Computed values

## Mg₆SeTe₅ (space group P3m1, trigonal)
LDA results
remark: doubtful: it includes the strain energy of another functional's geometry
formation energy: -0.89 eV/atom

## manganese disilicide (space group I4/mcm, tetragonal)
GGA-PBE results
formation energy: -0.25 eV/atom

## WHfO₄ (space group Cmmm, orthorhombic)
GGA-PBE results
formation energy: -2.51 eV/atom

## BaSrNb₂O₆ (space group Fm3̄m, cubic)
GGA-PBE results
formation energy: -2.83 eV/atom

## Ba₂BiTaO₆ (space group Amm2, orthorhombic), Amm2 starting geometry
SCAN results
remark: doubtful: it includes the strain energy of another functional's geometry
formation energy: -2.66 eV/atom

## Fe₃IrPt₃Ni₅ (space group Pmmm, orthorhombic)
GGA-PBEsol results
formation energy: -0.06 eV/atom

## PdTi₃Ge₂Si₂ (space group Pm, monoclinic)
SevenNet-0 (machine-learned potential) results
remark: doubtful: it relaxed to a cell whose proportions differ from the given one's by over 8%
formation energy: -0.52 eV/atom

## PbSn (space group F222, orthorhombic)
PET-OMat-S (machine-learned potential) results
formation energy: 0.08 eV/atom

## In₃GaAs₄ (space group R3m, rhombohedral)
PET-MAD-S 1.6 (machine-learned potential) results
formation energy: -0.37 eV/atom

## NiPdAs (space group P-62m)
SevenNet-0 (machine-learned potential) results
formation energy: -0.20 eV/atom

## CaSrTi₂O₆ (space group Fm3̄m, cubic)
GGA-PBE results
remark: doubtful: it includes the strain energy of another functional's geometry
formation energy: -3.09 eV/atom

## ZrTi₂GeO₈ (space group P1̄, triclinic)
SevenNet-0 (machine-learned potential) results
formation energy: -2.74 eV/atom

## Ga₅P₃As₂ (space group R3m, rhombohedral)
r²SCAN results
remark: doubtful: it includes the strain energy of another functional's geometry
formation energy: -0.48 eV/atom

## TaSi₅C₆ (space group P3m1, trigonal)
GGA-PBE results
formation energy: -0.13 eV/atom

## SrAu₂ZrSe₄ (space group Imm2, orthorhombic)
GGA-PBE results
formation energy: -0.78 eV/atom

## Zr₅CN₄ (space group C2/m, monoclinic)
GGA-PBEsol results
formation energy: -1.79 eV/atom

## W₂NbCN₂ (space group P3m1, trigonal)
GGA-PBE results
formation energy: -0.44 eV/atom

## cubic dicalcium stannide
LDA results
formation energy: -0.66 eV/atom

## Mn₃IrN (space group Pm3̄m, cubic)
GGA-PBE results
remark: doubtful: it includes the strain energy of another functional's geometry
formation energy: -0.14 eV/atom

## W4PCl (space group P4mm)
PET-OMAD-S (machine-learned potential) results
remark: doubtful: it includes the strain energy of another functional's geometry
formation energy: 0.07 eV/atom

## CaB₃C₃ (space group R3m, rhombohedral)
r²SCAN results
remark: doubtful: it includes the strain energy of another functional's geometry
formation energy: -0.06 eV/atom

## hafnium(IV) silicate (space group R3̄m, rhombohedral)
GGA-PBE results
formation energy: -2.93 eV/atom
experiment: HfSiO4 (hafnon (zircon structure), I41/amd): formation enthalpy -2050.6 kJ/mol (298 K, drop solution calorimetry)

## Ti3Nb3C4 (space group P-3m1)
vdW-DF results
remark: doubtful: it includes the strain energy of another functional's geometry
formation energy: -0.61 eV/atom

## Ti₂NbN₃ (space group I4/mmm, tetragonal)
PET-OMAD-S (machine-learned potential) results
formation energy: -1.69 eV/atom